Computed values

## KCmTe4 [#125]
r2SCAN+rVV10 results
in-plane (ab) hole effective mass: 0.36 m_0
hole effective mass along the c axis: 21 m_0

## Rb2SrV4O12 [#125]
r²SCAN results
in-plane (ab) hole effective mass: 8.0 m_0
hole effective mass along the c axis: 3.4 m_0

## ordered MgTe0.75Se0.25 [#115]
r2SCAN+rVV10 results
in-plane (ab) hole effective mass: 0.81 m_0
hole effective mass along the c axis: 2.0 m_0

## Cs2Cd2SeS2 [#12]
r2SCAN+rVV10 results
effective mass of holes in the b direction: 0.51 m_0
hole effective mass at 15° from the normal to the ab plane: 5.9 m_0

## ordered Cs0.75Na0.25O2 [#121]
r²SCAN results
in-plane (ab) hole effective mass: 34 m_0
hole effective mass along the c axis: 50 m_0

## V4O5F7 [#1]
r2SCAN+U results
hole eff. mass (9° from [11−1]): 18 m_0
hole eff. mass (20° from [011]): 39 m_0

## Li4Ba3As4 [Immm]
r²SCAN results
effective mass of holes in the b direction: 0.25 m_0
effective hole mass parallel to a: 0.36 m_0
hole effective mass along the c axis: 3.8 m_0

## HgV4Cl8 [#12]
r2SCAN+U results
effective mass of holes in the b direction: 0.43 m_0

## YInV2O8 [#119]
r²SCAN results
in-plane (ab) hole effective mass: 3.5 m_0
hole effective mass along the c axis: 6.7 m_0

## Ba4CuInS6 [#14]
r2SCAN+rVV10 results
hole eff. mass (21° from [101]): 2.5 m_0
effective mass of holes in the b direction: 3.9 m_0
hole eff. mass (17° from [10−1]): 35 m_0

## Cs2RbTl3Br6 [#12]
r2SCAN+rVV10 results
effective mass of holes in the b direction: 2.2 m_0
hole effective mass along the c axis: 2.2 m_0
hole effective mass perpendicular to the bc plane: 11 m_0

## rutile vanadium dioxide [#136]
r2SCAN+U results
in-plane (ab) hole effective mass: 5.6 m_0
hole effective mass along the c axis: 1.6 m_0

## Rb2Na2CeS4 [C2/m]
r2SCAN+rVV10 results
effective mass of holes in the b direction: 2.6 m_0
hole band mass in a direction inclined at 2° to [100]: 3.4 m_0
hole effective mass at 2° from the normal to the ab plane: 36 m_0

## (O2)SnF5 [#5]
r2SCAN+rVV10 results
m* of holes at 12° from the normal to (100): 15 m_0
hole effective mass at 12 degrees from the crystallographic c direction: 42 m_0

## C8H8CuN2O6 [#14]
r2SCAN+rVV10 results
effective hole mass parallel to a: 25 m_0

## BaGdAgSe3 [#63]
r2SCAN+rVV10 results
effective hole mass parallel to a: 0.44 m_0
hole effective mass along the c axis: 0.95 m_0
effective mass of holes in the b direction: 1.1 m_0